Calculated properties

Calculations on 1T-MnTe₂ with LDA (VWN) (remark: doubtful: it includes the strain energy of another functional's geometry) yield an energy relative to the Pa-3 structure of -87.38 meV/atom.
With vdW-DF-C09, we obtain for Pb2MnCuO4 (P4/mmm) (remark: doubtful: the gap is so narrow that the bands may be crossed or inverted) a theoretical band gap of 0.12 eV.